Simulation summary

At the r²SCAN+rVV10//rev-vdW-DF2 level, Ta$_{3}$B$_{4}$ (space group Immm) (remark: not checked against measurements) shows a formation free energy at 200 °C including harmonic vibrational contributions of -0.834 eV atom⁻¹, a formation free energy at 300 °C including harmonic vibrational contributions of -0.831 eV atom⁻¹ and a formation free energy at 400 °C including harmonic vibrational contributions of -0.828 eV atom⁻¹.
At the r²SCAN+rVV10//rev-vdW-DF2 level, Hf$_{5}$Si$_{3}$ (space group P6$_{3}$/mcm) (remark: not checked against measurements) shows a formation free energy at 200 °C including harmonic vibrational contributions of -0.792 eV atom⁻¹, a formation free energy at 300 °C including harmonic vibrational contributions of -0.789 eV atom⁻¹ and a formation free energy at 400 °C including harmonic vibrational contributions of -0.786 eV atom⁻¹.
According to RPBE//rev-vdW-DF2, HfB12 (space group Fm-3m) (remark: not checked against measurements) has a formation free energy at 200 °C including harmonic vibrational contributions of -0.196 eV atom⁻¹, a formation free energy at 300 °C including harmonic vibrational contributions of -0.199 eV atom⁻¹ and a formation free energy at 400 °C including harmonic vibrational contributions of -0.201 eV atom⁻¹.
According to r²SCAN+rVV10//rev-vdW-DF2, V$_{7}$Al$_{45}$ (space group C2/m) (remark: not checked against measurements) has a formation free energy at 200 °C including harmonic vibrational contributions of -0.144 eV atom⁻¹, a formation free energy at 300 °C including harmonic vibrational contributions of -0.140 eV atom⁻¹ and a formation free energy at 400 °C including harmonic vibrational contributions of -0.136 eV atom⁻¹.
According to RPBE//rev-vdW-DF2, Nb2C (space group Pnma) (remark: not checked against measurements) has a formation free energy at 200 °C including harmonic vibrational contributions of -0.502 eV atom⁻¹, a formation free energy at 300 °C including harmonic vibrational contributions of -0.497 eV atom⁻¹ and a formation free energy at 400 °C including harmonic vibrational contributions of -0.492 eV atom⁻¹.
At the RPBE//rev-vdW-DF2 level, α-V$_{2}$O$_{5}$ (remark: not checked against measurements; has imaginary modes) shows a harmonic formation free energy at 200 °C relative to solid V and gaseous O$_{2}$ at 1 bar of -1.828 eV atom⁻¹, a harmonic formation free energy at 300 °C relative to solid V and gaseous O$_{2}$ at 1 bar of -1.764 eV atom⁻¹ and a harmonic formation free energy at 400 °C relative to solid V and gaseous O$_{2}$ at 1 bar of -1.701 eV atom⁻¹.
According to r²SCAN+rVV10//rev-vdW-DF2, ScZn$_{2}$ (space group P6$_{3}$/mmc) (remark: not checked against measurements; counts from a magnetic state of an element, which rev-vdW-DF2 finds nonmagnetic) has a formation free energy at 200 °C including harmonic vibrational contributions of -0.384 eV atom⁻¹, a formation free energy at 300 °C including harmonic vibrational contributions of -0.381 eV atom⁻¹ and a formation free energy at 400 °C including harmonic vibrational contributions of -0.377 eV atom⁻¹.
According to rev-vdW-DF2, γ-Cu$_{5}$Zn$_{8}$ (remark: not checked against measurements) has a formation free energy at 200 °C including harmonic vibrational contributions of -0.098 eV atom⁻¹, a formation free energy at 300 °C including harmonic vibrational contributions of -0.096 eV atom⁻¹ and a formation free energy at 400 °C including harmonic vibrational contributions of -0.095 eV atom⁻¹.